Formula & Space group & Case & Theory & Remark & Computed minimum direct energy gap [eV] & experiment \\
\hline
CsInTe$_2$ & C2/c & - & rev-vdW-DF2 & - & 1.32 & - \\
lillianite Pb$_3$Bi$_2$S$_6$ & - & - & B3LYP & it relaxed far from the starting structure & 1.73 & - \\
LiClO$_4$ (lithium perchlorate) & Pnma & - & PBE0 & - & 9.21 & - \\
pyrochlore yttrium dititanate & - & r2SCAN-optimized structure & LC-ωPBE & - & 9.77 & - \\
TlAsSe2 & P2_1/c & - & r2SCAN & - & 1.30 & - \\
Ruddlesden-Popper distrontium titanate & - & r2SCAN-optimized structure & PBE0 & - & 4.44 & - \\
AgInTe2 & I-42d & - & HSE06+D3 & - & 1.12 & smallest direct gap 1.12 eV (300 K, absorption) \\
rock-salt potassium iodide & - & based on the r²SCAN-rVV10 crystal structure & G0W0@r2SCAN & - & 6.64 & band gap 6.3 eV (direct) \\
spinel tritin tetranitride & - & r2SCAN-optimized structure & evGW0 & - & 1.66 & band gap 1.55 eV (γ, spinel) \\
half-Heusler ZrCoSb & F$\bar{4}$3m & - & rVV10 & - & 1.72 & - \\
AgAsSe$_2$ & R$\bar{3}$m & r2SCAN-optimized structure & HISS & - & 1.47 & AgAsSe2 (rocksalt (B1), Fm-3m): band gap 0.9 eV \\
ZrI$_3$ (zirconium(III) iodide) & Pmmn & - & r2SCAN0 & - & 2.10 & - \\
chalcopyrite copper aluminum selenide & I$\bar{4}$2d & r2SCAN-optimized structure & PBE0 & - & 2.93 & band gap 2.67 eV (direct) \\
Tb$_4$GaSbS$_9$ & Aea2 & r2SCAN-optimized structure & PBE0 & 4f levels left out & 3.84 & band gap 2.44 eV (orthorhombic) \\
cubic rubidium tetrahydridoborate & F$\bar{4}$3m & - & AM05 & - & 6.15 & - \\
orthorhombic dicadmium stannate & - & r2SCAN-optimized structure & QSGW with the vertex & - & 3.07 & - \\